Computed values

| Compound | Symmetry | Case | Method | r²SCAN-based G₀W₀ offset of the lowest unoccupied d level above the conduction band edge [eV] |
|---|---|---|---|---|
| V2SiO4 | Fd-3m, no. 227 | start: r²SCAN | spin-polarised G0W0 from r2SCAN | 0.00 |